Simulation summary

* Fm-3m PrH2(111) on P-6m2 GaSe(0001): r2SCAN+rVV10 d_min (film–substrate) 3.00 Å, interfacial dipole shift -0.66 eV
* orthorhombic Ta₅B₆(010) on a SiC(110) (F-43m) substrate: r2SCAN+rVV10 d_min (film–substrate) 1.60 Å